Simulation summary

Task: estimate the r²SCAN+rVV10//rev-vdW-DF2 result for H transfer from adsorbed CpH to the Al-terminated NiAl(100) surface to leave adsorbed Cp (remark: not checked against measurements).
Answer: reaction energy (each species adsorbed separately) -0.19 eV

Task: estimate the rev-vdW-DF2 result for the surface reaction CH3C(N)NCH2O* + O* ⟶ CH3C(N)NCHO* + OH* on the Cu(111) slab (remark: not checked against measurements).
Answer: reaction energy (each species adsorbed separately) -0.94 eV

Task: estimate the RPBE//rev-vdW-DF2 result for SiHF3(ads) → SiHF2(ads) + F(ads) on the Pt(111) surface (remark: not checked against measurements).
Answer: reaction energy (each species adsorbed separately) 1.36 eV

Q: What does optB88-vdW//rev-vdW-DF2 give for the AlCl2–Br bond-breaking step AlBrCl2* → AlCl2* + Br* on Al-terminated D023-ZrAl3(110) (remark: this method puts whole depositions too far uphill)?
A: The reaction energy (each species adsorbed separately) is -0.05 eV.

Q: What does HSE06-D3(BJ)//r²SCAN+rVV10 give for the reaction PH2* + H* → PH* + H2(g) (elimination from an adsorbed fragment; the group's H leaves with the other site's H) at a threefold atom at the trench's edge and the dimer atom that it bears (Ga-PH2 and As-H) on otherwise clean GaAs(001)-β2(2×4) (2.55 nm² cell) (remark: not checked against measurements; the path's product lies well above the lowest)?
A: The reaction energy (to the separated products) is 1.67 eV, the reaction energy (to the adsorbed products, before desorption) is 1.57 eV and the desorption energy of the gaseous product is 0.10 eV.

Q: What does r²SCAN+rVV10 give for the reaction O-H* + ZnEt2 → O-ZnEt* + C2H6 (first ligand exchange) on monoclinic HfO2(-111) with a hydroxylated surface: terminal OH 2.3 nm⁻², bridging OH 2.3 nm⁻², H2O 2.3 nm⁻² (1.31 nm² cell) (remark: not checked against measurements; other bonds change too)?
A: The reaction energy (from the separated reactants to the separated products) is -1.38 eV, the reaction energy (from the separated reactants to the adsorbed products, before desorption) is -1.68 eV and the desorption energy of the gaseous product is 0.30 eV.

Q: What does RPBE//r²SCAN+rVV10 give for the etch step (*Ge)GeH3 + H(g) → *Ge• + GeH4(g) (H• breaking the last Ge-Ge back bond; once the site has reacted with 2 H2) on Ge(110) capped by a monolayer of H, one on each topmost Ge (1.36 nm² cell) (remark: not checked against measurements)?
A: The reaction energy (from the separated reactants to the separated products) is -2.72 eV, the reaction energy (from the separated reactants to the adsorbed products, before desorption) is -2.50 eV and the desorption energy of the gaseous product is -0.23 eV.

Task: estimate the ωB97M-V//r²SCAN+rVV10 result for the reaction O-ZnCl* + H → O-Zn* + HCl (ligand's removal by a hydrogen atom; following O-H* + ZnCl2 → O-ZnCl* + HCl; the grafted Zn is bonded to one O and one OH of the surface) on α-cristobalite SiO2(101) with 4.9 single silanols per nm² (1.63 nm² cell) (remark: not checked against measurements).
Answer: reaction energy (from the separated reactants to the separated products) 0.33 eV, reaction energy (from the separated reactants to the adsorbed products, before desorption) -0.15 eV and desorption energy of the gaseous product 0.48 eV

Task: estimate the RPBE//rev-vdW-DF2 result for cyclo[CH(SiI)CHCHCHCH]* → cyclo[CH(Si)CHCHCHCH]* + I* on the Ni/Si-terminated NiSi(010) surface (axes b < a < c) (remark: not checked against measurements).
Answer: reaction energy (each species adsorbed separately) 0.08 eV

Q: What does HSE06-D3(BJ)//r²SCAN+rVV10 with a ωB97M-V cluster correction give for the reaction F* + H* → HF(g) (recombinative desorption) at two bonded surface atoms (Si-F and C-H) on otherwise hydrogen-covered (11-20) face of 4H-SiC (1.07 nm² cell) (remark: not checked against measurements)?
A: The reaction energy (to the separated products) is 4.55 eV, the reaction energy (to the adsorbed products, before desorption) is 3.99 eV and the desorption energy of the gaseous product is 0.56 eV.

Q: What does RPBE//rev-vdW-DF2 give for N2H4* → 2 NH2* on N(CH3)2-precovered Mo(110) (4.5 N(CH3)2/nm²) (1.12 nm² cell) (remark: not checked against measurements; the layer rearranges into a higher form than its reference, and a lower one may exist)?
A: The reaction energy (each species adsorbed separately) is -2.25 eV.

Q: What does RPBE//rev-vdW-DF2 give for the reaction CH3OH* → CH3* + OH* on Rh(111) precovered with 1.3 hfac per nm² (1.57 nm² cell, hfac: hexafluoroacetylacetonate) (remark: not checked against measurements)?
A: The reaction energy (each species adsorbed separately) is 0.34 eV.

Task: estimate the r²SCAN on r²SCAN+rVV10 geometries result for the reaction As-Se + HF → As-F + H-Se of one molecule with one As-Se bond in amorphous As2Se3 (lowest found in a search over such bonds) (remark: the same calculation in r2SCAN+rVV10 missed its lab check on reaction energies; a learned potential made the glass).
Answer: reaction energy (from the free gas and the empty glass, negative if favourable) 0.16 eV

Q: What does r²SCAN+rVV10 give for the reaction CH3* + H* → CH4(g) (recombinative desorption) at two bonded surface atoms (Ga-CH3 and N-H) on otherwise clean GaN(10-10) under +1.5% in-plane strain (1.35 nm² cell) (remark: not checked against measurements)?
A: The reaction energy (to the separated products) is 1.63 eV, the reaction energy (to the adsorbed products, before desorption) is 1.37 eV and the desorption energy of the gaseous product is 0.26 eV.

Q: What does r²SCAN+rVV10 give for the reaction Cl* + H* → HCl(g) (recombinative desorption) at two top atoms that face each other across a trough (Si-Cl and Ge-H) on otherwise hydrogen-terminated Si(110) surface (1.25 nm² cell) (remark: not checked against measurements)?
A: The reaction energy (to the separated products) is 2.84 eV, the reaction energy (to the adsorbed products, before desorption) is 2.62 eV and the desorption energy of the gaseous product is 0.22 eV.

Task: estimate the RPBE//r²SCAN+rVV10 result for the reaction F* + H* → HF(g) (recombinative desorption) at two neighbouring top atoms (Ge-F and Sn-H) on otherwise hydrogen-terminated Ge(111) surface (1.25 nm² cell) (remark: not checked against measurements).
Answer: reaction energy (to the separated products) 0.97 eV, reaction energy (to the adsorbed products, before desorption) 0.91 eV and desorption energy of the gaseous product 0.07 eV

Q: What does r²SCAN+rVV10//rev-vdW-DF2 give for the reaction C2H5* → CH3CH* + H* on Al/Ru-terminated RuAl(110) (remark: not checked against measurements; the slab's lower magnetic state isn't used)?
A: The reaction energy (each species adsorbed separately) is -0.40 eV.

Q: What does RPBE//rev-vdW-DF2 give for SiHCl3* → SiHCl2* + Cl* on CoSi(100) (Co/Si-terminated) with 2.6 nm⁻² of preadsorbed acetylacetonate (1.56 nm² cell, acac: acetylacetonate) (remark: not checked against measurements)?
A: The reaction energy (each species adsorbed separately) is -0.12 eV.

Task: estimate the rev-vdW-DF2 result for the reaction Ir(C2H4)2(Cp)* → Ir(C2H4)2* + (Cp)* on Ir(211) (remark: this method puts whole depositions too far uphill; an adsorbate's ring lies on the surface, and has nearly left its metal).
Answer: reaction energy (each species adsorbed separately) -0.82 eV

Task: estimate the rev-vdW-DF2 on r²SCAN+rVV10 geometries result for the reaction W-O + H2O → W-OH + H-O of one molecule with one W-O bond in amorphous WO3 (at one 1.94 Å bond picked as typical, with the attacked W bonded to 6 O, and the leaving O to 2 W at an angle of 121° to the bond) (remark: the same calculation in r2SCAN+rVV10 missed its lab check on reaction energies; a learned potential made the glass; other bonds change too; its cells are open ones, with large voids; the search is unsure in glasses with a metal).
Answer: reaction energy (from the free gas and the empty glass, negative if favourable) 0.34 eV

Task: estimate the r²SCAN+rVV10//rev-vdW-DF2 result for the reaction SiCl2* → SiCl* + Cl* on Si-terminated Mo3Si(110) precovered with 4.4 Cl per nm² (1.35 nm² cell) (remark: not checked against measurements).
Answer: reaction energy (each species adsorbed separately) -0.11 eV

Q: What does HSE06-D3(BJ)//r²SCAN+rVV10 give for the etch step *Zn + *OH + HF(g) + H2O(g) → *Zn-F + H2O(g) + H2O(g) (HF turning OH into H2O, with H2O as the proton's relay) on wurtzite ZnO(0001) surface bearing 5.6 bridging OH groups per nm² (1.08 nm² cell) (remark: not checked against measurements; other bonds change too; the polar slab has an unscreened field)?
A: The reaction energy (from the separated reactants to the separated products) is -0.33 eV and the reaction energy (from the separated reactants to the adsorbed products, before desorption) is -2.84 eV.

Q: What does rev-vdW-DF2 on r²SCAN+rVV10 geometries give for the reaction Al-O + CH3OH → Al-OCH3 + H-O of one molecule with one Al-O bond in amorphous LaAlO3 (at one 1.72 Å bond picked for a low transition state, with the attacked Al bonded to 4 O, and the leaving O to 1 Al and 2 La at angles of 103° and 143° to the bond) (remark: the same calculation in r2SCAN+rVV10 missed its lab check on reaction energies; a learned potential made the glass; other bonds change too; the search is unsure in glasses with a metal; the attacked bond doesn't fully break)?
A: The reaction energy (from the free gas and the empty glass, negative if favourable) is 0.68 eV.

Task: estimate the PBE0-D3(BJ) on r²SCAN+rVV10 geometries result for the reaction Ta-N + H2 → Ta-H + H-N of one molecule with one Ta-N bond in Ta3N5 (amorphous) (at one 2.18 Å bond picked as typical, with the attacked Ta bonded to 6 N, and the leaving N to 3 Ta at angles of 92° and 95° to the bond) (remark: the same calculation in r2SCAN+rVV10 missed its lab check on reaction energies; a learned potential made the glass; other bonds change too; the search is unsure in glasses with a metal; the attacked bond doesn't fully break).
Answer: reaction energy (from the free gas and the empty glass, negative if favourable) 0.37 eV

Task: estimate the rev-vdW-DF2 result for the reaction HF* → F* + H* on Si-terminated ZrSi2(021) (axes c < a < b) (remark: not checked against measurements).
Answer: reaction energy (each species adsorbed separately) -1.60 eV

Task: estimate the rev-vdW-DF2 result for CHCHCHC* → CCHCHC* + H* on the Al-terminated Ni2Al3(10-11) surface (remark: not checked against measurements).
Answer: reaction energy (each species adsorbed separately) 0.36 eV

Q: What does HSE06-D3(BJ)//r²SCAN+rVV10 give for the etch step (*N)2(*NH)SiF + HF(g) + H2O(g) → (*N)(*NH)SiF2 + *NH + H2O(g) (HF breaking the Si-N back bond (to *N), with H2O as the proton's relay) on F/NH-terminated a-Si3N4 (4.3 F/nm², 4.3 NH/nm²) (at the Si that starts bonded to F at 1.59, N at 1.69, N at 1.80 and N at 1.84 Å, whose 1.80 Å bond breaks, 1.16 nm² cell) (remark: not checked against measurements; its edge-sharing tetrahedra may be unusually reactive; one patch of a glass that a learned potential made; one site of one small amorphous model; the surface is metastable, as it has a lower form)?
A: The reaction energy (from the separated reactants to the adsorbed products, before desorption) is -0.77 eV.

Task: estimate the optB88-vdW//rev-vdW-DF2 result for adsorbed NH3 → adsorbed NH2 + adsorbed H on Ru(10-15) bearing 2.4 Me-amd ligands per nm² (1.69 nm² cell, Me-amd: N,N'-dimethylacetamidinate) (remark: not checked against measurements).
Answer: reaction energy (each species adsorbed separately) -0.37 eV

Q: What does RPBE//rev-vdW-DF2 give for the reaction Sc(N(CH3)2)* → Sc(CH3NCH2)* + H* on Sc/Si-terminated ScSi(010) (axes c < a < b) (remark: this method puts whole depositions too far uphill)?
A: The reaction energy (each species adsorbed separately) is -0.33 eV.

Q: What does optB88-vdW//rev-vdW-DF2 give for adsorbed CH2CC → adsorbed CHCC + adsorbed H on η2-CuAl(001) with Al/Cu termination, lattice axes labelled so that b < c < a (remark: not checked against measurements)?
A: The reaction energy (each species adsorbed separately) is 0.45 eV.

Task: estimate the r²SCAN+rVV10 result for the reaction Ge-Se + HCl → Ge-Cl + H-Se of one molecule with one Ge-Se bond in GeSe (amorphous) (at one 2.55 Å bond picked for a low transition state, with the attacked Ge bonded to 2 Se, and the leaving Se to 2 Ge at an angle of 107° to the bond) (remark: this method missed its lab check on reaction energies; a learned potential made the glass; the attacked bond doesn't fully break).
Answer: reaction energy (from the free gas and the empty glass, negative if favourable) 0.06 eV

Q: What does r²SCAN on r²SCAN+rVV10 geometries give for the reaction Mg-O + HCl → Mg-Cl + H-O of one molecule with one Mg-O bond in amorphous MgSiO3 (at one 1.92 Å bond picked as typical, with the attacked Mg bonded to 6 O, and the leaving O to 1 Si and 2 Mg at angles of 127° and 128° to the bond) (remark: the same calculation in r2SCAN+rVV10 missed its lab check on reaction energies; a learned potential made the glass; other bonds change too; the search is unsure in glasses with a metal; the molecule falls apart with no barrier; includes a lasting rearrangement of the glass)?
A: The reaction energy (from the free gas and the empty glass, negative if favourable) is 0.29 eV.